First-principles data

We ran DFT-r2SCAN on hexagonal ruthenium [P6$_{3}$/mmc, no. 194] (under a constant hydrostatic pressure of 4 GPa, in shear on (0001) along [1-100], other stresses relaxed, stress and strain counted from the hydrostatic state) and found that its distance between the Ru-Ru neighbours that the load stretches most (at 0% shear strain) is 2.631 Å, its distance between the Ru-Ru neighbours that the load stretches most (at 1.4% shear strain) is 2.650 Å, its distance between the Ru-Ru neighbours that the load stretches most (at 3.5% shear strain) is 2.680 Å, its distance between the Ru-Ru neighbours that the load stretches most (at 7% shear strain) is 2.739 Å, its distance between the Ru-Ru neighbours that the load stretches most (at 10.5% shear strain) is 2.817 Å and its distance between the Ru-Ru neighbours that the load stretches most (at 12.2% shear strain) is 2.867 Å.